Simulation summary

## C7H13N3O5 (space group P21)
r2SCAN+rVV10 shifted to the HSE06 gap results
refractive index at 589 nm (perpendicular to the ab plane): 1.56
refractive index at 589 nm (along b): 1.61
refractive index at 589 nm (along a): 1.76

## Y5CaTe6 (space group #12)
r2SCAN+rVV10 results
mean Bader basin volume (Ca): 14.1 Å³
mean Bader basin volume (Y): 17.4 Å³
mean Bader basin volume (Te): 41.6 Å³

## BiPd2Sb (space group #187)
DFT-r2SCAN results
volume: 21.6 Å³ per atom

## Au3Cu12Pd (space group #123)
DFT-r2SCAN results
plasma frequency: 6.37 eV
rms Fermi velocity: 9.47 ×10⁵ m/s
resistivity times mean free path: 12.2 ×10⁻¹⁶ Ω m²
lowest plasma frequency: 6.15 eV
highest plasma frequency: 6.47 eV
resistivity times mean free path along best axis: 11.7 ×10⁻¹⁶ Ω m²

## Ti2MoRu (space group P4/mmm)
DFT-r2SCAN results
permittivity at 633 nm (ε1): 3.4
permittivity at 633 nm (ε2): 26

## AlRh4Si3 (space group #146)
DFT-r2SCAN results
nearest neighbours (Rh–Si): 2.45 Å
nearest neighbours (Rh–Al): 2.52 Å

## NiCo5Sc6 (space group #65)
DFT-r2SCAN results
log moment slope with log volume: 1.94
hydrostatic bulk modulus: 102 GPa

## C2H4Cl2 (space group #62)
r2SCAN+rVV10 results
mean Bader basin volume (C): 8.7 Å³
mean Bader basin volume (H): 6.2 Å³
mean Bader basin volume (Cl): 28.6 Å³

## InZn2Pt4Hf (space group #123)
DFT-r2SCAN results
states at the Fermi level per eV per atom of its element (Hf 5d): 0.47
states at the Fermi level per eV per atom of its element (Pt 5d): 0.15
states at the Fermi level per eV per atom of its element (Zn 3d): 0.005
states at the Fermi level per eV per atom of its element (In 5s): 0.047
states at the Fermi level per eV per atom of its element (In 5p): 0.23

## FeMnMg14O16 (space group #47)
r2SCAN+U results
hole mass (along a): 8.8 m_e

## CsAuBr6 (space group P-1)
r2SCAN+rVV10 results
distance to the next valence band: 0.01 eV

## Pd4MgP2 (space group #65)
DFT-r2SCAN results
plasma frequency: 3.79 eV
rms Fermi velocity: 4.98 ×10⁵ m/s
resistivity times mean free path: 19.4 ×10⁻¹⁶ Ω m²
lowest plasma frequency: 3.37 eV
highest plasma frequency: 4.12 eV
resistivity times mean free path along best axis: 15.7 ×10⁻¹⁶ Ω m²

## BaSr2B2O6 (space group #12)
DFT-r2SCAN results
bulk modulus: 49 GPa

## Al2PtPd3Y2 (space group #156)
DFT-r2SCAN results
states at the Fermi level per eV per atom of its element (Y 4d): 0.67
states at the Fermi level per eV per atom of its element (Pd 4d): 0.14
states at the Fermi level per eV per atom of its element (Pt 5d): 0.17
states at the Fermi level per eV per atom of its element (Al 3p): 0.71

## PtZn3Sm4Ba4O15 (space group #186)
r2SCAN shifted to the HSE06 gap results
remark: 4f levels left out
onset of direct absorption at 1 per μm: 4.37 eV
calculated onset above band gap: 0.08 eV
onset of direct absorption at 10 per μm: 5.03 eV
direct absorption at 589 nm: 0.00 per μm
efficiency of an ideal solar cell 0.5 μm thick by direct absorption: 0.0 %

## Y4PTe3 (space group #65)
r2SCAN+rVV10 results
mean interband ε2 from 800 to 2500 nm: 15

## Zn5AuTi6 (space group #65)
DFT-r2SCAN results
largest spin moment within a sphere: 0.75 μB

## ZnRh2Ni5 (space group #69)
DFT-r2SCAN results
bulk modulus: 210 GPa

## C10H8N2O (space group P-1)
r2SCAN+rVV10 results
elastic constant (C44): 5.0 GPa
elastic constant (C55): 3.6 GPa
elastic constant (C66): 2.4 GPa
elastic constant (C14): -0.2 GPa
elastic constant (C15): -0.8 GPa
elastic constant (C16): -2.0 GPa

## SnScCuS3 (space group #11)
DFT-r2SCAN results
energy of formation: -1.12 eV per atom

## BaCaLa2In4 (space group R-3m)
DFT-r2SCAN results
nearest neighbours (La–In): 3.34 Å
nearest neighbours (Ca–In): 3.35 Å
nearest neighbours (Ba–In): 3.52 Å

## SnInBiO6 (space group #102)
DFT-r2SCAN results
calculated least direct gap with spin-orbit coupling: 0.34 eV

## Cu3Ir (space group #166)
DFT-r2SCAN results
permittivity at 633 nm (ε1): -13
permittivity at 633 nm (ε2): 22

## Hf3Al (space group P63/mmc)
DFT-r2SCAN results
reflectance (450 nm): 51 %
reflectance (550 nm): 50 %
reflectance (633 nm): 51 %
reflectance (650 nm): 53 %